Calculated properties

dangling bond of Ge3≡Ge• type near the Ge(001)/GeO₂ interface, 1.5 Å into the Ge from interface 2, total charge 0, reaction: Ge• + HF → Ge-F + H by HISS (remark: one path at one site in one model; the released atom ends up bonded, not free; the reactants have a lower arrangement; not checked against measurements) -> E_IS relative to neutral DB + HF(g) 0.08 eV
Si4O5N2 on Si(001), Si dangling bond (backed by three Si, a centre of the Pb family) near the interface, 0.9 Å into the Si from interface 1, total charge 0, reaction: Si• + HF → Si-F + H by r²SCAN (remark: one path at one site in one model; the released atom ends up bonded, not free; not checked against measurements) -> E_IS relative to neutral DB + HF(g) 0.47 eV, energy of the final state with respect to the neutral dangling bond plus free HF -0.18 eV, energy of the separated products relative to the separated reactants 0.72 eV
Si_3≡Si• near SiO₂ on Si₀.₇₅Ge₀.₂₅(001) strained to the Si lattice, 0.8 Å into the Si0.75Ge0.25 from interface 2, total charge 0, reaction: Si• + HF → Si-F + H by RPBE (remark: one path at one site in one model; the released atom ends up bonded, not free; not checked against measurements) -> E_IS relative to neutral DB + HF(g) 0.38 eV, energy of the transition state with respect to the neutral dangling bond plus free HF 1.29 eV, energy of the separated products relative to the separated reactants 0.73 eV
Si dangling bond (backed by one Ge, one O and one Si) near the interface of HfO₂/SiO₂ on Si₀.₇₅Ge₀.₂₅(001) strained to Si, 0.6 Å into the Si0.75Ge0.25 from interface 1, the upper (001) face of Si0.75Ge0.25 against SiO2, total charge 0, reaction: Si• + HF → Si-F + H by LC-ωPBE (remark: one path at one site in one model; the released atom ends up bonded, not free; an end point may not be fully relaxed; the reactants have a lower arrangement; not checked against measurements) -> E_IS relative to neutral DB + HF(g) -0.03 eV